With DFT (r2SCAN), we obtain for Co substituting for Rh in RhSn (P-3m1) (1 in 18) a unit-cell parameter a of 3.904 angstrom, a unit-cell edge length c of 5.722 angstrom, a mean distance between the dopant and its 8 nearest neighbours of 2.627 angstrom and a volumetric strain based on volume per atom of -0.894 %.

With DFT (PBEsol), we obtain for an I-for-Se substitution (4-fold site) in CsCeCdSe3 (Cmcm) (1 in 18) a unit-cell parameter a of 4.376 angstrom, a unit-cell edge length b of 16.00 angstrom, a unit-cell edge length c of 11.38 angstrom, a mean distance between the dopant and its 4 nearest neighbours of 3.144 angstrom and a volumetric strain based on volume per atom of 2.827 %.

Calculations on Ti8Si (I4/mmm) with DFT (r2SCAN) yield a unit-cell parameter a of 8.670 angstrom, a unit-cell edge length c of 3.939 angstrom, a ρ_calc of 4.610 g/cm^3, an avg. NN distance rNN of 2.797 angstrom and a shortest nearest-neighbor distance of 2.778 angstrom.

With DFT (r2SCAN), we obtain for CaNiO3 (I4/mcm) a unit-cell parameter a of 5.104 angstrom, a unit-cell edge length c of 7.742 angstrom, a ρ_calc of 4.834 g/cm^3, an avg. NN distance rNN of 1.975 angstrom and a shortest nearest-neighbor distance of 1.860 angstrom.

Calculations on ZrV3C4 (R-3m) with DFT (r2SCAN) yield a unit-cell parameter a of 3.040 angstrom and a unit-cell edge length c of 29.61 angstrom.

With DFT (r2SCAN), we obtain for a B-for-Se substitution in Ti5Se4 (I4/m) (1 in 12) a unit-cell parameter a of 9.660 angstrom, a unit-cell edge length c of 3.498 angstrom, a mean distance between the dopant and its 6 nearest neighbours of 2.291 angstrom and a volumetric strain based on volume per atom of -0.364 %.

Calculations on a N-for-C substitution (next to 3 Hf and 3 V) in Hf2VC3 (P-3m1) (1 in 12) with DFT (r2SCAN) yield a unit-cell parameter a of 3.174 angstrom, a unit-cell edge length c of 7.706 angstrom, a mean distance between the dopant and its 6 nearest neighbours of 2.238 angstrom and a volumetric strain based on volume per atom of -0.294 %.

With DFT (r2SCAN), we obtain for a Sb-for-Al substitution (site 1 of 2) in rhombohedral Al4C3 (1 in 28) a unit-cell parameter a of 3.354 angstrom, a unit-cell edge length c of 25.00 angstrom, a mean distance between the dopant and its 4 nearest neighbours of 2.103 angstrom and a volumetric strain based on volume per atom of 1.473 %.

Calculations on an In-for-Cd substitution in Ba2Cd (I4/mmm) (1 in 9) with DFT (r2SCAN) yield a unit-cell parameter a of 4.290 angstrom, a unit-cell edge length c of 15.48 angstrom, a mean distance between the dopant and its 8 nearest neighbours of 3.624 angstrom and a volumetric strain based on volume per atom of 0.279 %.

With DFT (PBEsol), we obtain for Ni substituting for Fe in Fe2AlB2 (Cmmm) (1 in 10) a unit-cell parameter a of 2.900 angstrom, a unit-cell edge length b of 11.04 angstrom, a unit-cell edge length c of 2.780 angstrom, a mean distance between the dopant and its 6 nearest neighbours of 2.127 angstrom and a volumetric strain based on volume per atom of 0.224 %.

With DFT (r2SCAN), we obtain for a Bi-for-Te substitution (site 1 of 2) in Cd7S2Se3Te2 (Cm) (1 in 6) a unit-cell parameter a of 7.539 angstrom, a unit-cell edge length b of 4.352 angstrom, a unit-cell edge length c of 25.35 angstrom, a mean distance between the dopant and its 4 nearest neighbours of 2.814 angstrom and a volumetric strain based on volume per atom of 0.099 %.

Calculations on Mg2Cd3S4Se (R3m) with hybrid DFT (HSE06) yield a unit-cell parameter a of 4.135 angstrom, a unit-cell edge length c of 50.71 angstrom, a ρ_calc of 3.934 g/cm^3, an avg. NN distance rNN of 2.512 angstrom and a shortest nearest-neighbor distance of 2.450 angstrom.

Calculations on Cs2Rb2HgBi2 (R-3m) with hybrid DFT (HSE06) yield a unit-cell parameter a of 6.491 angstrom and a unit-cell edge length c of 32.29 angstrom.

With hybrid DFT (HSE06), we obtain for Y2SSe2 (C2/m) a unit-cell parameter a of 6.942 angstrom, a unit-cell edge length b of 12.17 angstrom, a unit-cell edge length c of 6.855 angstrom, a ρ_calc of 4.415 g/cm^3, an avg. NN distance rNN of 2.772 angstrom and a ∠(a, c) of the conventional cell of 107.2 °.

Calculations on MgInSnBi (P4mm) with DFT (r2SCAN) yield a unit-cell parameter a of 3.462 angstrom, a unit-cell edge length c of 8.990 angstrom, a ρ_calc of 7.196 g/cm^3, an avg. NN distance rNN of 3.209 angstrom and a shortest nearest-neighbor distance of 3.134 angstrom.

With DFT (r2SCAN), we obtain for a Bi-for-Sb substitution (site 2 of 2) in B5P2AsSb2 (R3m) (1 in 6) a unit-cell parameter a of 3.464 angstrom, a unit-cell edge length c of 42.58 angstrom, a mean distance between the dopant and its 4 nearest neighbours of 2.272 angstrom and a volumetric strain based on volume per atom of 0.899 %.